First-principles data

Cs2Y2SeS3 [P3m1] by r2SCAN+rVV10 -> cell volume per atom 29.4 Å3/atom
K2PdAs2Se6 [P-3, trigonal] by r2SCAN+rVV10 -> cell volume per atom 26.7 Å3/atom